| Crystal | Symmetry | System | Theory | Remark | Lattice thermal conductivity at 200 K [W/(m K)] | Lattice thermal conductivity at 400 K [W/(m K)] | Lattice thermal conductivity at 600 K [W/(m K)] |
|---|---|---|---|---|---|---|---|
| 4H-SiC | P6$_{3}$mc | Zn at the C position (Zn$_{C}$), 4H, C(h) site, neutral charge state, 2 unpaired electrons, defect concentration 1×10²⁰ cm⁻³, directionally averaged | PBEsol (partly with r2SCAN force constants) + T-matrix and Boltzmann transport | the same calculation in r2SCAN missed its lab check; leaves out scattering by the defect's spin or reorientation; may not be converged in the phonon mesh; from a small supercell, whose images affect the defect strongly; sensitive to a small gap between the defect's levels | 176 | 91.5 | 66.5 |